Calculated properties

Q: What does DFT-PBEsol give for FeRh$_3$Al$_2$ in P4/mmm, no. 123 (-0.8% biaxial strain parallel to (001))?
A: The energy relative to the unstrained structure is 1.538 meV per atom and the mean in-plane stress σ$_∥$ (positive = tensile) is -2.321 GPa.

Task: estimate the SevenNet-l3i5 (machine-learned potential) result for MoAu$_5$ in P2/m, no. 10 (-1.6% biaxial strain parallel to (001)).
Answer: energy relative to the unstrained structure 1.276 meV per atom and mean in-plane stress σ$_∥$ (positive = tensile) -0.729 GPa